| Formula | Space group | Case | Functional | Remark | Principal ¹⁷O hyperfine value (smallest in size) [MHz] | Principal ¹⁷O hyperfine value (middle in size) [MHz] | Principal ¹⁷O hyperfine value (largest in size) [MHz] | Core-polarization part of the isotropic ¹⁷O hyperfine coupling [MHz] |
|---|---|---|---|---|---|---|---|---|
| α-quartz SiO2 | P3221 | Al on Si's site next to interstitial F, charge +1, spin 1/2, about C1 symmetry, nucleus: O with 2 Si at 1.60 to 1.63 Å, 2.52 Å from the atom with the most spin | HSE06 | a lower, rearranged state exists; HSE06, which gave the structure, may spread the hole too far | 4.71 | 4.87 | -47.8 | 14.5 |
| monoclinic HfO2 | No. 14 | Mo_{i} center, charge +3, spin 1/2, about C1 symmetry, nucleus: O with 3 Hf at 2.12 to 2.38 Å and 1 Mo at 2.15 Å, 2.15 Å from the atom with the most spin | HSE06 | - | 1.76 | 4.42 | -7.81 | 1.46 |